Calculated properties

Q: What does SevenNet-0 (machine-learned potential) give for Ca2MgSO6 (Fm-3m)?
A: The longitudinal acoustic velocity (polycrystalline average) is 8.360 km s⁻¹, the S-wave velocity of the polycrystalline material is 4.480 km s⁻¹ and the θD^el is 682.1 K.

Q: What does SG4 give for Nb2Mo5 (I4/mmm)?
A: The density of states within about 0.2 eV of the Fermi energy is 0.539 states/eV per atom.

Q: What does revPBE0 give for Zn3Al2S5Se (R3) (+2% (0001) biaxial strain)?
A: The calculated VBM–CBM gap is 3.98 eV.

Q: What does rev-vdW-DF2 give for a sheet of GeSeTe?
A: The density of states within about 0.2 eV of the Fermi energy is 0.874 states/eV per atom.

Task: estimate the DFT (PBEsol) result for Ta2Ni5Pd5 (Pmmm) (uniaxial strain ∥ [010]: -1%).
Answer: density of states within about 0.4 eV of the Fermi energy 0.774 states/eV per atom, energy relative to the unstrained structure 0.750 meV per atom and stress along the uniaxial loading direction (positive for tension) -1.817 GPa

Task: estimate the DFT (PBEsol) result for CoPt2Cu2 (P-3m1) (uniaxial strain ∥ [0001]: -2.4%).
Answer: total magnetic moment per atom 0.42 Bohr magnetons per atom

Task: estimate the hybrid DFT (HSE06) result for Co3Pt5 (Pmm2) (on the lattice of Co3Ni5).
Answer: total magnetic moment per atom 0.95 Bohr magnetons per atom

Task: estimate the DFT (PBEsol) result for CoPd3 (Pmmn) (up-up-down-down antiferromagnetic order).
Answer: avg. NN distance rNN 2.656 Å